r2SCAN gives Mg2PH [R-3m, no. 166] a lattice constant a of 3.998 Å, a lattice constant c of 17.58 Å, a density of 1.650 g/cm³ and a mean distance to the nearest neighbour of 1.990 Å.
HSE06 gives BeHF [I212121, no. 24] (remark: doubtful: two programs disagree under PBEsol) a lattice constant a of 4.181 Å and a mean distance from F to its 2 nearest neighbours of 1.545 Å.
r²SCAN+rVV10 gives TiHfSSe3 [P3m1, no. 156] (at p = 1.5 GPa) a lattice constant a of 3.599 Å, a lattice constant c of 11.81 Å, a density of 6.208 g/cm³, a mean distance to the nearest neighbour of 2.559 Å, a shortest distance from Se to its first shell of neighbours of 2.557 Å and a longest distance from Se to its first shell of neighbours of 2.645 Å.
r²SCAN+rVV10 predicts that Ge3S4Se2 [P3m1, no. 156] has a lattice constant a of 3.475 Å, a lattice constant c of 17.95 Å, a density of 4.460 g/cm³ and a mean distance to the nearest neighbour of 2.448 Å.
r2SCAN predicts that Li7O2Cl3 [I4/mmm, no. 139] (at p = 6 GPa) has a lattice constant a of 3.703 Å, a lattice constant c of 19.75 Å, a density of 2.293 g/cm³, a mean distance to the nearest neighbour of 2.007 Å, a shortest distance from O to its first shell of neighbours of 1.852 Å and a longest distance from O to its first shell of neighbours of 1.880 Å.
r2SCAN gives cesium lead bromide [Cmcm, no. 63] a lattice constant a of 4.511 Å, a lattice constant b of 14.84 Å, a lattice constant c of 11.61 Å, a density of 4.955 g/cm³, a mean distance to the nearest neighbour of 3.162 Å and a shortest distance from Br to its first shell of neighbours of 3.013 Å. When CsPbBr3 (orthorhombic, Pnma) is measured, the density is 4.87 g/cm³ (300 K).
HSE06 gives the rubidium lithium magnesium selenide RbLiMgSe2 [I-4m2, no. 119] a lattice constant a of 4.296 Å, a lattice constant c of 14.31 Å, a density of 3.454 g/cm³ and a mean distance to the nearest neighbour of 2.808 Å.
HSE06 predicts that GaAl3BAs5 [R3m, no. 160] ((0001) biaxial strain, ε = -1.5%) has a lattice constant a of 3.840 Å, a lattice constant c of 48.41 Å, a density of 4.320 g/cm³, a mean distance to the nearest neighbour of 2.321 Å, a shortest distance from Ga to its first shell of neighbours of 2.393 Å and a longest distance from Ga to its first shell of neighbours of 2.438 Å.
r2SCAN predicts that NbRu4Al3 [Pmmm] has a lattice constant a of 3.069 Å, a lattice constant b of 4.282 Å, a lattice constant c of 8.488 Å, a density of 8.607 g/cm³ and a mean distance to the nearest neighbour of 2.601 Å.
r2SCAN gives B4N2PAs [P3m1] (at 12 GPa) a lattice constant a of 2.887 Å, a lattice constant c of 9.733 Å, a density of 4.187 g/cm³, a mean distance to the nearest neighbour of 1.685 Å, a shortest distance from As to its first shell of neighbours of 1.891 Å and a longest distance from As to its first shell of neighbours of 2.028 Å.
PBEsol predicts that the lanthanum copper silicide LaCu2Si2 [Fmmm, no. 69] has a lattice constant a of 5.809 Å, a lattice constant b of 5.828 Å, a lattice constant c of 9.806 Å, a density of 6.445 g/cm³, a mean distance to the nearest neighbour of 2.551 Å and a mean distance from La to its 16 nearest neighbours of 3.176 Å.
r2SCAN gives Si3Ge3N8 [R-3m, no. 166] a lattice constant a of 5.624 Å, a lattice constant c of 13.85 Å, a density of 5.438 g/cm³, a mean distance to the nearest neighbour of 1.881 Å and a mean distance from Si to its 6 nearest neighbours of 1.896 Å.